First-principles data

[r²SCAN] Al1 Fe1 O6 Sr2 (space group Fm-3m, No. 225): density = 5.49 g/cm³, energy above competing phases = 10 meV/atom, cohesive energy = 5.49 eV/atom
[rev-vdW-DF2] S2 Sb1 (space group C2/m, No. 12): exfoliation energy = 24.2 meV/Å²
[r²SCAN] Hf2 K2 O5 (space group Pnna, No. 52): net moment = 0.00 μB per atom
[r²SCAN] Gd3 O12 Sb5 (space group I-43m, No. 217): shear modulus = 45 GPa, Young's modulus = 110 GPa
[r2SCAN+rVV10] defect chalcopyrite ZnAl2Se4(1 0 2) slab: surface energy = 0.75 J/m²
[r²SCAN] Te1 Zr2(10-10) slab (space group P6_3/mmc, No. 194): work function = 4.10 eV
[r²SCAN] Pd5 Sc1 Sn1(1 1 2) slab (space group P4/mmm, No. 123): work function = 4.58 eV
[RPBE] B2 Co1 Fe2(2 0 1) slab (space group P4/mbm, No. 127): adsorption energy of H by RPBE = -0.334 eV, adsorption energy of CO by RPBE = -1.28 eV, adsorption energy of H less that of CO by RPBE = 0.95 eV
[HSE06] Ni15 O32 Rh1 Si8 (space group P-1, No. 2): energy of formation = -2.04 eV per atom
[r²SCAN] Ag2 Cd1 Si1 Te4 (space group I-4, No. 82): density = 5.70 g/cm³, energy above competing phases = -3 meV/atom, cohesive energy = 2.80 eV/atom
[PBEsol] Ca3 Ga2 O6 (space group P2_1/c, No. 14): volume = 15.0 Å³ per atom
[r²SCAN] BaMgPF (space group P4/nmm): theoretical band gap = 2.14 eV
[r²SCAN] Al2 Ta1 (space group I4_1/amd, No. 141): root-mean-square Fermi velocity = 4.35 10⁵ m/s, plasma frequency along a = 3.20 eV, plasma frequency along b = 3.20 eV, plasma frequency along c = 2.56 eV
[r²SCAN] Ba8Ga8O19 (space group C2/m), (13-1) surface: ionization potential = 3.86 eV
[r²SCAN] A-site-ordered perovskite YCu3Fe4O12(2 1 1) slab: surface energy = 1.27 J/m²
[r²SCAN] MgCu5 (space group R32): net moment = 0.00 μB per atom